Simulation summary

Within rMS-RPBEl, a neutral missing tellurium atom (next to 3 Ba, 2 Ca and 1 Y) in Ba₂CaYTe₄ (#10) (32-atom supercell, referenced to the pure elements) (remark: doubtful: it includes the strain energy of another functional's geometry) is found to have a formation energy of 4.02 eV. A neutral missing iodine atom (site 2 of 2) in beta-bismuth monoiodide (Bi-rich limit, 24-atom supercell) was studied in rev-vdW-DF2, where its formation energy equals 1.10 eV. A neutral zirconium-on-titanium antisite defect in ordered Hf₀.₂₅Zr₀.₅Ti₀.₂₅N (#119) (32-atom supercell, referenced to the pure elements) was studied in DFT-PBEsol, where its formation energy equals -0.27 eV. Within r2SCAN+D3(BJ)-ATM, a neutral indium-on-gallium antisite defect (site 2 of 2) in InGa₃Al₂N₆ (#21) (24-atom supercell, referenced to the pure elements) is found to have a formation energy of 1.52 eV. Within DFT-PBEsol, a neutral missing gallium atom (9-fold site) in CoGa₅ (#140) (Co-rich limit, 24-atom supercell) is found to have a formation energy of 0.41 eV. A neutral missing nickel atom (site 3 of 5) in CrNi₁₄Ga (#123) (32-atom supercell, referenced to the pure elements) was studied in GAM (remark: doubtful: it includes the strain energy of another functional's geometry), where its formation energy equals 2.11 eV. A neutral zinc-on-indium antisite defect (site 1 of 2) in ZnIn₂SnO₆ (#146) (40-atom supercell, referenced to the pure elements) was studied in r2SCAN+D3(BJ)-ATM, where its formation energy equals 2.77 eV. Within DFT-r2SCAN, a neutral N vacancy (next to 4 Al) in InAl5N3As3 (Cm) (36-atom cell, from the pure elements) is found to have a formation energy of 2.75 eV. Within DFT-r2SCAN, a neutral missing zinc atom (next to 1 Co, 1 Mg and 12 Zn) in MgCoZn₁₁ (#2) (26-atom supercell, referenced to the pure elements) (remark: doubtful: a label or description may not fit the structure that was computed) is found to have a formation energy of 0.57 eV. Within r2SCAN+D3(BJ), a neutral missing antimony atom (8-fold site) in KMg₄Sb₃ (#123) (32-atom supercell, referenced to the pure elements) (remark: doubtful) is found to have a formation energy of 3.46 eV. A neutral missing barium atom (site 1 of 2) in Ba₃ScNb₂O₉ (#164) (30-atom supercell, referenced to the pure elements) was studied in MACE-MPA-0 (machine-learned potential), where its formation energy equals 3.81 eV. Within MACE-MPA-0 (machine-learned potential), a neutral missing barium atom in BaZnAlSi₂ (#119) (25-atom supercell, referenced to the pure elements) (remark: doubtful: it relaxed to a cell whose proportions differ from the given one's by over 8%) is found to have a formation energy of 2.44 eV. Within PET-OMat-S (machine-learned potential), a neutral missing silver atom in BaAg₃Te₃ (#148) (28-atom supercell, referenced to the pure elements) is found to have a formation energy of 0.99 eV. A neutral hafnium-on-aluminum antisite defect in Hf₆MoAl (#12) (32-atom supercell, referenced to the pure elements) was studied in DFT-HSE06 (remark: doubtful: it includes the strain energy of another functional's geometry), where its formation energy equals 2.88 eV. A neutral Co-on-Nb antisite in NbCo4Cu (F-43m) (24-atom cell, from the pure elements) was studied in r2SCAN+rVV10, where its formation energy equals 1.40 eV. Within MACE-MPA-0 (machine-learned potential), a neutral silver-on-magnesium antisite defect in SrMgAgZn (#160) (32-atom supercell, referenced to the pure elements) is found to have a formation energy of 0.05 eV. Within r2SCAN+SOC, neutral hydrogen in an interstitial position in In₂AlN₂As (#156) (24-atom supercell, referenced to the pure elements) (remark: doubtful: it includes the strain energy of another functional's geometry) is found to have a formation energy of 0.70 eV. Within SCAN, the neutral oxygen self-interstitial in Ca₆GeO₈ (#225) (30-atom supercell, referenced to the pure elements) (remark: doubtful: it includes the strain energy of another functional's geometry) is found to have a formation energy of 0.36 eV. The neutral yttrium self-interstitial in YPtSi (#62) (24-atom supercell, referenced to the pure elements) was studied in SOGGA, where its formation energy equals 4.97 eV. Within r2SCAN+SOC, a neutral gold-on-silver antisite defect in Au₄AgZn₂Al (#166) (32-atom supercell, referenced to the pure elements) (remark: doubtful: it includes the strain energy of another functional's geometry) is found to have a formation energy of 0.09 eV. Within r2SCAN+rVV10, a neutral O interstitial in Rb4MnBr6 (R-3c) (44-atom cell, from the pure elements) (remark: doubtful: it includes the strain energy of another functional's geometry) is found to have a formation energy of 0.52 eV. Within optB88-vdW, a neutral H interstitial in Ti2TaB6 (P-31m) (27-atom cell, from the pure elements) (remark: doubtful: it includes the strain energy of another functional's geometry) is found to have a formation energy of 2.02 eV. Within DFT-PBEsol, a neutral missing tin atom in a sheet of TiSnS₃Se (36-atom supercell, referenced to the pure elements) is found to have a formation energy of 2.29 eV. A neutral Ti vacancy (site 4 of 4) in Ti4Pt4GeSi3 (R3m) (36-atom cell, from the pure elements) was studied in SevenNet-0+D3(BJ) (machine-learned potential), where its formation energy equals 2.19 eV.